## NbW (010) surface (space group Cmme), slab thickness = 9.1 Å
WC results
remark: doubtful: it includes the strain energy of another functional's geometry
surface energy σ: 2.95 J/m²

## VCoSi (space group I-4m2), neutral V-on-Co antisite, under -1% of biaxial strain in the (001) plane (on the ordered crystal's own axes), 24-atom cell
PBEsol results
remark: doubtful: the moment doesn't fit the electron count, so bands are partly filled on this k-mesh
total spin moment per cell: 3.348 μB
largest local spin magnetic moment μ_spin: 0.881 μB

## SrGe₂ (112̄0) surface (space group P3̄m1), slab thickness = 6.2 Å
PET-OMat-S (machine-learned potential) results
surface energy σ: 0.60 J/m²

## PdNiSi₂ (space group Pmn2₁)
PBEsol results
lowest Γ-point phonon frequency excluding acoustic modes (imaginary reported as negative): 109.7 cm-1